First-principles data

r2SCAN run on ScHfIrCu [F-43m], (110) surface, 4.5 Å film finished: surface energy = 1.54 J/m2
r2SCAN run on Zr2N2O(101) surface [#139], thickness t = 3.8 Å finished: surface energy = 0.99 J/m2
r2SCAN run on Sc2FeCo3 [P63/mmc], (10-10) surface, 12.6 Å film (remark: doubtful) finished: surface energy = 1.99 J/m2
r²SCAN+SOC run on LaSc2Al3(110) surface [#123], thickness t = 12.2 Å finished: surface energy = 1.16 J/m2
vdW-DF-C09 run on LaY2Cu(110) surface [#123], thickness t = 7.4 Å (remark: doubtful: it includes the strain energy of another functional's geometry) finished: surface energy = 1.25 J/m2
HSE06 run on Ti4Ir3 [P63/m], (10-10) surface, 12.9 Å film (remark: doubtful: it includes the strain energy of another functional's geometry) finished: surface energy = 2.55 J/m2
vdW-DF2 run on Ag2Cu3Al2(001) surface [#12], thickness t = 6.9 Å (remark: doubtful: it includes the strain energy of another functional's geometry) finished: surface energy = 0.61 J/m2
LDA run on Pt2Pd4In(110) surface [#12], thickness t = 10.7 Å (remark: doubtful: it includes the strain energy of another functional's geometry) finished: surface energy = 2.17 J/m2
rev-vdW-DF2 run on HfZrAg(110) surface [#107], thickness t = 11.3 Å (remark: doubtful: it includes the strain energy of another functional's geometry) finished: surface energy = 2.02 J/m2
r²SCAN+SOC run on MgIr2In(110) surface [#225], thickness t = 11.1 Å (remark: doubtful: it includes the strain energy of another functional's geometry) finished: surface energy = 1.81 J/m2
PBEsol run on BaRu2O6(100) surface [#55], thickness t = 9.0 Å finished: surface energy = 0.86 J/m2
rev-vdW-DF2 run on HfPdAgAl(110) surface [#216], thickness t = 9.1 Å finished: surface energy = 1.59 J/m2
PBEsol run on Ru2AgCu3(010) surface [#38], thickness t = 7.5 Å finished: surface energy = 1.76 J/m2
vdW-DF run on MoMnIrSi [F-43m], (110) surface, 4.2 Å film (remark: doubtful: it includes the strain energy of another functional's geometry) finished: surface energy = 2.06 J/m2
r²SCAN+SOC run on Ti5MoCu2(100) surface [#139], thickness t = 11.1 Å (remark: doubtful: it includes the strain energy of another functional's geometry) finished: surface energy = 2.05 J/m2
r²SCAN+rVV10 run on Ti4NbN4(100) surface [#87], thickness t = 10.0 Å finished: surface energy = 2.73 J/m2
PBEsol run on Sc5Sb4S(001) surface [#139], thickness t = 14.2 Å finished: surface energy = 0.67 J/m2
PBEsol run on VO2 [P-1], (100) surface, 9.2 Å film finished: surface energy = 0.50 J/m2
PBEsol run on Sr3Au4Al2(010) surface [#12], thickness t = 4.6 Å finished: surface energy = 0.87 J/m2
PET-MAD-S 1.6 (machine-learned potential) run on PdAu4In(100) surface [#12], thickness t = 17.4 Å finished: surface energy = 1.05 J/m2
MS0 run on Ag2CdSiS3Se(010) surface [#8], thickness t = 15.7 Å (remark: doubtful: it includes the strain energy of another functional's geometry) finished: surface energy = 0.34 J/m2
r2SCAN run on Zr4BTe4(010) surface [#12], thickness t = 5.6 Å (remark: doubtful: it includes the strain energy of another functional's geometry) finished: surface energy = 1.01 J/m2
EAM (force field) run on TiTaW [P3m1], (11-20) surface, 6.8 Å film finished: surface energy = 1.91 J/m2
PBEsol+U run on HoAu2(001) surface [#139], thickness t = 4.5 Å (remark: doubtful: it includes the strain energy of another functional's geometry) finished: surface energy = 1.31 J/m2